Computed values

| Crystal | Symmetry | Theory | Theoretical energy gap [eV] |
|---|---|---|---|
| TaNbO5 | No. 6 | LAK | 2.29 |